r2SCAN meta-GGA run on ordered Mg0.75Hg0.25S in P-43m finished: ρ_calc = 3.56 g/cm^3, energy relative to the most stable decomposition products = 34 meV per atom, cohesive energy = 3.46 eV/atom
HSE06+D3 run on Cd4OS3 in Pmn21 finished: volume per atom = 22 Å3/atom
RPA, on RPBE's structures run on ZrGeSi in Cmcm, (010) surface, sites: 1 finished: RPA adsorption energy of Cl = -0.41 eV
r2SCAN+rVV10 run on In2Te2Se in Cc, (100) surface (remark: may be polar) finished: specific surface energy = 0.5 J/m^2
r2SCAN meta-GGA run on Ta2MoIr(221) surface in P42/mmc finished: specific surface energy = 3.0 J/m^2
r2SCAN meta-GGA run on ScRuP in Pnma finished: volume per atom = 15 Å3/atom
HSE06 hybrid DFT run on KSrTbWO6 in F-43m (remark: 4f levels left out) finished: calculated direct gap E_g^dir = 3.99 eV, calculated SOC-corrected band gap = 3.85 eV
r2SCAN meta-GGA run on Ti5Ir(100) surface in Cmmm finished: specific surface energy = 2.1 J/m^2